At the HSE06 hybrid DFT level, a Si dangling bond (backed by three Si, a centre of the Pb family) near the interface of HfO<sub>2</sub>/SiO<sub>2</sub>/Si(110) (interface 4 (lower Si(110) face in contact with SiO<sub>2</sub>), 0.9 Å into the Si) (remark: one site in one model; this method failed its lab check) shows an energy level above the valence band of silicon for a vertical change of charge state from +1 to 0 of 0.41 eV, an E(q = 0, geometry of q = +1) − E(q = 0, relaxed geometry) of 0.22 eV, an energy level above the valence band of silicon for a vertical change of charge state from 0 to +1 of -0.11 eV, an E(q = +1, geometry of q = 0) − E(q = +1, relaxed geometry) of 0.30 eV and a ΔQ = (Σ m<sub>i</sub> ΔR_i²)^½ between charge states +1 and 0 of 2.6 amu^½ Å. At the r2SCAN+rVV10 level, a Hf atom (in Cl2HHfO; bonded to O and 2 Cl, and to 3 O of the surface) of the adsorbed product of the step O-HfCl3* + H2O → O-HfCl2(OH)* + HCl (earlier: HfCl4 binds at O-H and loses Cl as HCl) on hydroxylated α-Al<sub>2</sub>O<sub>3</sub>(0001) slab carrying 15.3 bridging OH groups per square nanometer of surface (coverage = 0.73/nm2) (remark: the product may have lower forms) shows a d_Hf-O of 1.97 angstrom, a distance from Hf to its nearest bonded Cl neighbour of 2.43 angstrom, a Hf-Cl bond length (max) of 2.46 angstrom, a distance from Hf to the nearest surface O atom of 1.98 angstrom, a maximum Hf–O bond distance to the substrate of 2.30 angstrom and a Δz above the uppermost heavy atom of the adsorbate-free surface of 1.6 angstrom. At the GGA-PBEsol level, a 5-atom Ta cluster on bare cubic TaN(100), distorted (lowest flat-lying form) (remark: a soft, vacancy-free slab, unlike the real crystal) shows a r<sub>min</sub>(Ta-Ta) within the cluster of 2.63 angstrom, a distance to the nearest surface N atom of 2.00 angstrom, a total Bader charge of the cluster of 1.40 e, a m<sub>s</sub> of the cluster (Hirshfeld, net) of 0.0 Bohr magnetons and a cluster adhesion energy referenced to the unrelaxed gas-phase cluster in its supported shape (positive means bound) of 19.62 eV. According to r2SCAN-D4//ωB97X-D3(BJ), the gas-phase DI process e⁻ + SiCl<sub>2</sub>(NH<sub>3</sub>) → 2e⁻ + SiCl<sub>2</sub>⁺ + NH<sub>3</sub> (remark: not checked against measurements) has an E<sub>th</sub> (thermochemical, 0 K) of 10.24 eV. At the RPBE//r2SCAN+rVV10 level, the removal of one surface atom as InCl2(g) on Cl/InP(110) with 10.9 Cl atoms nm⁻² adsorbed on the originally clean surface (1.47 nm² supercell) (remark: not checked against measurements; a rebuilt layer, which a real surface needn't reach; an upper bound) shows a removal energy of the most easily removed site found, with surface species providing any ligands of 1.74 eV. According to r2SCAN on r2SCAN+rVV10 geometries, one NH3 molecule in phosphosilicate glass (P/Si molar ratio 0.125, simulated as Si<sub>32</sub>P<sub>4</sub>O<sub>74</sub>) (passing through one cell's bottleneck, a ring of 8 Si, 1 P and 9 O, centre 1.62 Å from the closest atom of the undisturbed matrix, closest approach of N to Si 1.88 Å) (remark: not checked against measurements; the glass is a bond-switching model; a lower path may be missing) has a percolation barrier for permeation through the glass, measured from the free gas of 0.60 eV and an E<sub>TS</sub> − E<sub>min</sub> for diffusion (TS: highest point of the easiest path through the glass, min: lowest-energy site) of 1.10 eV. According to RPBE, the Σ3 (111)[1-10] symmetric tilt CSL boundary in CsCl-type NiAl with Al substituted by Co (Γ = 1/0.57 atoms/nm²) (remark: not checked against measurements) has a solute-induced change in the work of separation per solute atom in the Rice-Wang model, lowest-energy site on either fracture surface (negative = embrittling) of -0.21 eV. According to HSE06-D3(BJ)//r2SCAN+rVV10, the etch step (*N)2(*NH)Si(OH) + HCl(g) → (*N)(*NH)SiCl(OH) + *NH (HCl breaking the Si-N back bond (to *N)) on β-Si<sub>3</sub>N<sub>4</sub>(0001) with OH and NH coverages of 6.0 and 6.0 nm⁻² (cell area 1.50 nm²) (remark: one edge is a state of the slab's back; the surface is metastable, as it has a lower form) has a calculated initial thin-slab band gap including surface states of 5.02 eV, an E<sub>HOMO</sub> − E<sub>vac</sub> of the slab before reaction of -7.26 eV, a position of the slab's lowest empty level prior to reaction, with the vacuum level set to zero of -2.24 eV and a calculated HOMO–LUMO gap of the thin slab with the reaction products adsorbed, including surface states of 5.03 eV. At the DD-PBE0 on HSE06 geometries level, Li on Zn's site next to interstitial H in InGaZnO4 in P2/m (Ga and Zn ordered in rows, charge +1, spin 1/2, about C1 symmetry, nucleus: Ga with 5 O at 1.85 to 2.10 Å, 1.98 Å from the atom with the most spin) shows a ⁶⁹Ga quadrupole coupling constant of 23.9 MHz and an atomic spin population (Voronoi partitioning) of -0.010 electrons. At the ωB97M-V/C-PCM//B3LYP-D4 level, the aqueous cleavage of the Si-H bond of Si(SiH3)(NH2)(OH)-H (a cluster model of silicon with nitrogen) by HF2⁻ (with 3 extra explicit water molecules and 1 M etchant, via an associative route) (remark: this method missed its lab check; probably overstates the barrier, as another protonated group would leave first) shows a ΔG‡(25 °C, largest rise from reactants or any earlier minimum) of 64.9 kJ mol⁻¹ and a common logarithm of the transition-state theory (TST) rate per bond per second in 1 molar etchant at 25 °C of 1.4. According to r2SCAN+rVV10, the band of the antisymmetric deformation of SiH3 bonded to Si (mixed with the antisymmetric deformation of SiH3 bonded to Ge; 2 modes per cell) at the reacting site after the step Si2H6(g) → SiH3* + SiH3* (at neighbouring atoms of two dimers in one row (bare Si and bare Ge)) on (001) face of silicon (2×1 structure, rest of the surface covered with H) (2.4 nm² surface cell) (remark: not checked against measurements; this method's intensities are noisy on Si and Ge, and weak ones by twofold or more; the product may have lower forms) has a surface-normal component of the infrared intensity per cell of 2.1 km/mol. At the optB88-vdW//rev-vdW-DF2 level, the reaction Ir(acac)3* → Ir(acac)2* + acac* on Al/Ir-terminated IrAl(110) (acac: acetylacetonate) (remark: the same calculation in rev-vdW-DF2 missed its lab check; DFT didn't follow the whole path) shows a forward activation barrier from the adsorbed reactant of 0.80 eV and a transition-state level on the energy profile, with the gas-phase reactant as zero of -0.65 eV. According to GGA-PBEsol, monoclinic (P21/c) HfO2 with Y on 6.25% of the cation sites and compensating vacancies on 1.56% of the O sites, with the dopants filling adjacent cation planes in turn, normal to the polar phase's c axis (stress-free, Hf30Y2O63 cell) has a ⟨ε^S⟩, static relative permittivity of 18.0, a minimum principal static dielectric constant (clamped, constant strain) of 15.1, an intermediate principal value of the clamped static dielectric tensor of 18.4 and a largest principal static dielectric constant at fixed strain of 20.3. At the r2SCAN+rVV10 level, Sr and Si co-doped wurtzite AlN (12.5% and 12.5% of cation sites, respectively) (σ = 0, monodomain, single SQS configuration, Al<sub>36</sub>Sr<sub>6</sub>Si<sub>6</sub>N<sub>48</sub>) (remark: not checked against measurements) shows a stiffness matrix element C11 of 306 GPa, a stiffness matrix element C12 of 131 GPa, a stiffness matrix element C13 of 101 GPa, a stiffness matrix element C33 of 324 GPa and a stiffness matrix element C44 of 91 GPa. According to DD-PBE0 on HSE06 geometries, Ni<sub>Si</sub> in 4H-carborundum in P6<sub>3</sub>mc (4H polytype, charge 0, spin 1, on the hexagonal site of Si, about Cs symmetry, nucleus: Ni with 4 C at 1.95 to 1.97 Å, part of the defect and with the most spin) (remark: not checked against measurements) has a nuclear quadrupole coupling constant e²qQ/h of ⁶¹Ni of 34.0 MHz. At the HSE06 on r2SCAN geometries level, an O atom (bonded to 3 In at 2.03 to 2.09 Å) in a-In–Ga–Zn–O with cation ratio In:Ga:Zn = 3:1:1 (sample 2, generated by quenching, no defect introduced) (remark: such values missed their lab check; a learned potential made the glass) shows a ¹⁷O NMR quadrupolar coupling parameter C_Q of 5.24 MHz. At the GGA-PBEsol level, the Σ51 (551)[1-10] symmetric tilt grain boundary in fluorite NiSi2 (remark: not checked against measurements) shows an E<sub>GB</sub> of 0.731 J m⁻². According to r2SCAN meta-GGA, an O atom (bonded to 4 In; 2.86 Å from the defect) at an O vacancy holding one H (charge -1; as H on metal; the missing O was bonded to 2 In and 2 Ga; nearest metals Ga at 2.0 Å, In at 2.2 Å, In at 2.4 Å, Ga at 2.5 Å and Ga at 3.3 Å) in amorphous oxide of In and Ga in the atomic ratio 3:1 (remark: such values missed their lab check; a learned potential made the glass; it may ionize in a larger cell; metals trap two of the electrons, and in HSE06 such forms are almost never as stable as charge +1; includes a lasting rearrangement of the glass; the sign means little, as η is near 1) has a ¹⁷O NMR quadrupolar coupling parameter C_Q of -0.94 MHz and a η (EFG) of 0.95. At the HSE06-D3(BJ)//r2SCAN+rVV10 with a CCSD(T) cluster correction level, the etch step (*O)3Si(CH3) + HF(g) + NH3(g) → (*O)2SiF(CH3) + *OH + NH3(g) (HF breaking the Si-O back bond, with NH3 as the proton's relay) on amorphous SiO<sub>2</sub> functionalized with Si-CH<sub>3</sub> at 4.1 groups per nm² (Si center with bond distances of 1.61, 1.64 and 1.66 Å to O and 1.84 Å to C before reaction, 1.66 Å bond cleaved, 1.45 nm² simulation cell) (remark: not checked against measurements; one patch of a glass that a learned potential made; one site of one small amorphous model) shows a co-adsorption energy of the two reactant molecules (negative if bound) of -1.07 eV. At the binary-encounter-Bethe (BEB) theory on Hartree-Fock orbitals with an ωB97M-V threshold level, gaseous ZrCl3(OtBu) (name: (tert-butoxo)trichlorozirconium) (remark: not checked against measurements; Hartree-Fock's electronic state may differ from DFT's) shows a maximum total electron-impact ionization cross section of 24.2 Å² and an electron ionization (EI) cross-section peak energy of 76 eV. At the DFT-LDA level, a 4-layer stack of H-MoTe2 in AbA CaC BcB CbC stacking (stacking written from the bottom layer up, anion sites capitalized) (remark: not checked against measurements; the LDA lacks long-range dispersion) shows a per-interface interlayer cohesive energy of 14.28 meV/Å^2. At the DD-RSH-CAM level, Fe<sub>Ge</sub> in cristobalite-like germanium(IV) selenide in I-42d (remark: this method missed its lab check on levels) shows an E<sub>ZPL</sub> (hole capture, initial charge -2) of 1.93 eV, a relaxation energy E<sub>rel</sub> (hole capture, initial charge -2) of 0.25 eV, an avg. phonon energy (h⁺ capture at q = -2) of 30 meV, a lower-bound Huang-Rhys factor for capture of a hole by the defect with charge -2 of 8.4, a classical activation energy for non-radiative capture of a hole by the defect with charge -2 of 2.78 eV and a peak photon energy emitted if hole capture by the -2 charge state is radiative of 1.68 eV. According to optB88-vdW//rev-vdW-DF2, splitting of CH<sub>3</sub>C(C)C(C)CH* into co-products CH<sub>3</sub>CC* and CHCC* on the (10-11) face of ruthenium (remark: the same calculation in rev-vdW-DF2 missed its lab check) has a forward activation barrier from the adsorbed reactant of 0.81 eV. According to harmonic transition-state theory on rev-vdW-DF2, the surface reaction cyclo[CH<sub>2</sub>CH<sub>2</sub>CH<sub>2</sub>CH<sub>2</sub>CH<sub>2</sub>CH<sub>2</sub>CH<sub>2</sub>CH](ads) → cyclo[CH<sub>2</sub>CH<sub>2</sub>CH<sub>2</sub>CH<sub>2</sub>CH<sub>2</sub>CH<sub>2</sub>CHCH](ads) + H(ads) on Rh(211) (remark: this method missed its lab check on barriers) has a log10 of the forward rate constant in s⁻¹ at 200 °C of 13.0, a log10 of the forward rate constant in s⁻¹ at 300 °C of 13.1, a log10 of the forward rate constant in s⁻¹ at 400 °C of 13.1 and a lg(k<sub>rev</sub>/s⁻¹) at 300 °C, site-normalised, unit coverages of 6.6.